Calculations on sulvanite-type Cu3TaSe4 [P-43m] with PBEsol yield a directional harmonic mean hole mass ⟨1/m_h*⟩⁻¹ of 0.588 mₑ.
With PBE, we obtain for Cs4NaLiGa2Cl12 [R3m] a directional harmonic mean hole mass ⟨1/m_h*⟩⁻¹ of 2.099 mₑ and an energy relative to the composition-weighted average of Cs2LiGaCl6 and Cs2NaGaCl6 in their R-3m forms of 0.056 meV atom⁻¹.
Calculations on MoSeTe [Cm] with LDA yield a directional harmonic mean hole mass ⟨1/m_h*⟩⁻¹ of 1.346 mₑ.
With vdW-DF, we obtain for a two-dimensional (2D) nanosheet of ordered MoS0.5Se1.5 [P21/m] (2-layer) a directional harmonic mean hole mass ⟨1/m_h*⟩⁻¹ of 1.322 mₑ.
Calculations on ordered Mo0.25W0.75S2 [R3m] with r2SCAN+D3(BJ) yield a directional harmonic mean hole mass ⟨1/m_h*⟩⁻¹ of 0.666 mₑ.
Calculations on SnPbZrTiO6 [Pmm2] with LDA+U yield a directional harmonic mean hole mass ⟨1/m_h*⟩⁻¹ of 0.461 mₑ.
With PBEsol, we obtain for Hf4Si3GeO16 [P-43m] (remark: doubtful) a directional harmonic mean hole mass ⟨1/m_h*⟩⁻¹ of 2.215 mₑ.
Calculations on Bi2Sb2S3Te3 [Cm] with r2SCAN yield a directional harmonic mean hole mass ⟨1/m_h*⟩⁻¹ of 0.240 mₑ.
With PBEsol, we obtain for Sn2MoWO10 [Pm] a directional harmonic mean hole mass ⟨1/m_h*⟩⁻¹ of 4.376 mₑ, a G_H of 11.48 GPa, a VRH-averaged elastic modulus E of 29.08 GPa, a highest Γ-point phonon frequency of the simulation cell of 1010 cm-1, a Poisson's ratio (Voigt–Reuss–Hill average) of 0.267 and a v_L (polycrystal) of 2.688 km s⁻¹.
With r2SCAN+D3(BJ), we obtain for a two-dimensional (2D) nanosheet of BiSbSeTe2 [P2/m] (layer count 1) (remark: doubtful) a directional harmonic mean hole mass ⟨1/m_h*⟩⁻¹ of 0.268 mₑ.
Calculations on CsKNaAlH6 [F-43m] with PBE yield a directional harmonic mean hole mass ⟨1/m_h*⟩⁻¹ of 0.962 mₑ.
Calculations on Al5InP6 [Cm] with r2SCAN yield a directional harmonic mean hole mass ⟨1/m_h*⟩⁻¹ of 0.345 mₑ.
With r2SCAN+D3(BJ), we obtain for La2AlGaO6 [C2/m] (remark: doubtful) a directional harmonic mean hole mass ⟨1/m_h*⟩⁻¹ of 1.523 mₑ.
Calculations on SnGe2N4 [P21/m] with PBE (remark: doubtful) yield a directional harmonic mean hole mass ⟨1/m_h*⟩⁻¹ of 5.601 mₑ.
Calculations on Al3As2P [Cmc21] with r2SCAN+D3(BJ)-ATM yield a directional harmonic mean hole mass ⟨1/m_h*⟩⁻¹ of 0.379 mₑ, a G_H of 45.93 GPa, a VRH-averaged elastic modulus E of 116.2 GPa, a highest Γ-point phonon frequency of the simulation cell of 430.6 cm-1 and an energy relative to the composition-weighted average of AlP and AlAs in their P63mc forms of 1.992 meV atom⁻¹.
With RPBE+D3, we obtain for a two-dimensional (2D) nanosheet of Sb2O2BrI [P4mm] (layer count 1) a directional harmonic mean hole mass ⟨1/m_h*⟩⁻¹ of 0.410 mₑ.
With r2SCAN, we obtain for ordered Sn0.1Ge0.1Si0.8 [P1] a directional harmonic mean hole mass ⟨1/m_h*⟩⁻¹ of 0.202 mₑ.
Calculations on Cd2H3F [Pn-3m] with r2SCAN yield a directional harmonic mean hole mass ⟨1/m_h*⟩⁻¹ of 0.378 mₑ and a highest Γ-point phonon frequency of the simulation cell of 1006 cm-1.
Calculations on Cd6TeS3Se2 [Cm] with PBE (remark: doubtful) yield a directional harmonic mean hole mass ⟨1/m_h*⟩⁻¹ of 0.252 mₑ.
With PBEsol, we obtain for ordered PbSe0.2Te0.8 [R-3m] (remark: doubtful) a directional harmonic mean hole mass ⟨1/m_h*⟩⁻¹ of 0.106 mₑ.
With GLLB-SC, we obtain for CuAu-ordered In0.5Ga0.5P a directional harmonic mean hole mass ⟨1/m_h*⟩⁻¹ of 0.219 mₑ.
Calculations on AgInCl4 [C2/m] with LDA (remark: doubtful) yield a directional harmonic mean hole mass ⟨1/m_h*⟩⁻¹ of 2.308 mₑ.
Calculations on In2ScGaAl4N8 [Cm] with PBEsol (remark: doubtful) yield a directional harmonic mean hole mass ⟨1/m_h*⟩⁻¹ of 0.703 mₑ.
With PBE+D4, we obtain for Cd3ZnSe2Te2 [Cmm2] a directional harmonic mean hole mass ⟨1/m_h*⟩⁻¹ of 0.146 mₑ.